We ran LC-ωPBE-D3(BJ)/SMD//B3LYP-D4 with no outer waters on the aqueous conversion of [Hf(OH)(H2O)7]³⁺ (dodecahedral, singlet) to [Hf(OH)(H2O)6]³⁺ (pentagonal bipyramidal, singlet) (liquid water as the balancing species) (remark: not checked against measurements) and found that its standard Gibbs energy difference (products − reactants) at 25 °C is -0.7 kJ/mol.